melt-quenched amorphous Si₃₇.₃Ca₂O₂₉.₂N₃₁.₆
functional: r2SCAN with HSE06's shift
remark: a learned potential made the glass
calculated optical gap E_opt from Tauc extrapolation: 5.27 eV
refractive index at a wavelength of 633 nm: 1.799

amorphous Ti65Sr28Y7 oxide
functional: r2SCAN with HSE06's shift
remark: a learned potential made the glass
calculated optical gap E_opt from Tauc extrapolation: 4.39 eV
refractive index at a wavelength of 633 nm: 2.096

melt-quenched amorphous Si₃₀Y₆.₁Ca₄.₅O₃₀.₉N₂₈.₅
functional: r2SCAN with HSE06's shift
remark: a learned potential made the glass
calculated optical gap E_opt from Tauc extrapolation: 4.78 eV
refractive index at a wavelength of 633 nm: 1.851

melt-quenched amorphous silicon aluminum oxide (Si₀.₇₂Al₀.₂₈O₁.₈₆)
functional: r2SCAN with HSE06's shift
remark: a learned potential made the glass
calculated optical gap E_opt from Tauc extrapolation: 6.62 eV
refractive index at a wavelength of 633 nm: 1.507

melt-quenched amorphous tantalum tellurium oxide (Ta₀.₇₄Te₀.₂₆O₂.₃₇)
functional: r2SCAN with HSE06's shift
remark: a learned potential made the glass
calculated optical gap E_opt from Tauc extrapolation: 4.35 eV
refractive index at a wavelength of 633 nm: 2.118

melt-quenched amorphous tantalum gallium oxide (Ta₀.₅₂Ga₀.₄₈O₂.₀₂)
functional: r2SCAN with HSE06's shift
remark: a learned potential made the glass
calculated optical gap E_opt from Tauc extrapolation: 4.91 eV
refractive index at a wavelength of 633 nm: 1.978

melt-quenched amorphous Te-Se-Ge (15 at.% Se and 14 at.% Ge, balance Te)
functional: r2SCAN with HSE06's shift
remark: a learned potential made the glass; this method failed a lab check: Tauc gap, between like materials
calculated optical gap E_opt from Tauc extrapolation: 0.705 eV

amorphous Hf56Zr39Ti5 oxide
functional: r2SCAN with HSE06's shift
remark: a learned potential made the glass
calculated optical gap E_opt from Tauc extrapolation: 4.71 eV
refractive index at a wavelength of 633 nm: 2.142

melt-quenched amorphous Al-Hf-O (cation ratio Al:Hf = 82:18)
functional: r2SCAN with HSE06's shift
remark: a learned potential made the glass
calculated optical gap E_opt from Tauc extrapolation: 5.84 eV
refractive index at a wavelength of 633 nm: 1.762

melt-quenched amorphous niobium gallium titanium oxide (Nb₀.₅₃Ga₀.₃₃Ti₀.₁₄O₂.₁)
functional: r2SCAN with HSE06's shift
remark: a learned potential made the glass
calculated optical gap E_opt from Tauc extrapolation: 4.27 eV
refractive index at a wavelength of 633 nm: 2.100

amorphous Sb26Ge18S56
functional: r2SCAN with HSE06's shift
remark: a learned potential made the glass; this method failed a lab check: Tauc gap, between like materials
calculated optical gap E_opt from Tauc extrapolation: 1.43 eV

melt-quenched amorphous boron aluminum phosphorus oxide (B₀.₅Al₀.₃₁P₀.₁₉O₁.₆₉)
functional: r2SCAN with HSE06's shift
remark: a learned potential made the glass
calculated optical gap E_opt from Tauc extrapolation: 7.41 eV
refractive index at a wavelength of 633 nm: 1.501

amorphous Sb48Ge10Te27Se15
functional: r2SCAN with HSE06's shift
remark: a learned potential made the glass; this method failed a lab check: Tauc gap, between like materials
calculated optical gap E_opt from Tauc extrapolation: 0.554 eV

amorphous Sb42Ge5Te53
functional: r2SCAN with HSE06's shift
remark: a learned potential made the glass; this method failed a lab check: Tauc gap, between like materials
calculated optical gap E_opt from Tauc extrapolation: 0.619 eV

melt-quenched amorphous hafnium magnesium aluminum lanthanum oxide (Hf₀.₆₂Mg₀.₁₄Al₀.₁₃La₀.₁₁O₁.₇₄)
functional: r2SCAN with HSE06's shift
remark: a learned potential made the glass
calculated optical gap E_opt from Tauc extrapolation: 5.54 eV
refractive index at a wavelength of 633 nm: 2.014

amorphous (HfO2)0.648(Al2O3)0.136(MgO)0.216
functional: r2SCAN with HSE06's shift
remark: a learned potential made the glass
calculated optical gap E_opt from Tauc extrapolation: 5.66 eV
refractive index at a wavelength of 633 nm: 1.937

melt-quenched amorphous Ge-Te-Se-Sb (28 at.% Te, 22 at.% Se and 19 at.% Sb, balance Ge)
functional: r2SCAN with HSE06's shift
remark: a learned potential made the glass; this method failed a lab check: Tauc gap, between like materials
calculated optical gap E_opt from Tauc extrapolation: 0.666 eV

amorphous As31Ge20Se29S20
functional: r2SCAN with HSE06's shift
remark: a learned potential made the glass; this method failed a lab check: Tauc gap, between like materials
calculated optical gap E_opt from Tauc extrapolation: 1.42 eV

melt-quenched amorphous aluminum calcium phosphorus oxide (Al₀.₅₅Ca₀.₂₆P₀.₁₉O₁.₅₆)
functional: r2SCAN with HSE06's shift
remark: a learned potential made the glass
calculated optical gap E_opt from Tauc extrapolation: 6.12 eV
refractive index at a wavelength of 633 nm: 1.633

amorphous Ge23Se77
functional: r2SCAN with HSE06's shift
remark: a learned potential made the glass; this method failed a lab check: Tauc gap, between like materials
calculated optical gap E_opt from Tauc extrapolation: 1.75 eV

melt-quenched amorphous hafnium zirconium tantalum oxide (Hf₀.₃₇Zr₀.₃₆Ta₀.₂₇O₂.₁₃₅)
functional: r2SCAN with HSE06's shift
remark: a learned potential made the glass
calculated optical gap E_opt from Tauc extrapolation: 4.95 eV
refractive index at a wavelength of 633 nm: 2.142

amorphous Ta52Bi35Ge13 oxide
functional: r2SCAN with HSE06's shift
remark: a learned potential made the glass
calculated optical gap E_opt from Tauc extrapolation: 4.22 eV
refractive index at a wavelength of 633 nm: 2.160

melt-quenched amorphous zirconium tantalum hafnium oxide (Zr₀.₅₉Ta₀.₃₄Hf₀.₀₇O₂.₁₇)
functional: r2SCAN with HSE06's shift
remark: a learned potential made the glass
calculated optical gap E_opt from Tauc extrapolation: 4.83 eV
refractive index at a wavelength of 633 nm: 2.159

melt-quenched amorphous Se-As (37 at.% As, balance Se)
functional: r2SCAN with HSE06's shift
remark: a learned potential made the glass; this method failed a lab check: Tauc gap, between like materials
calculated optical gap E_opt from Tauc extrapolation: 1.57 eV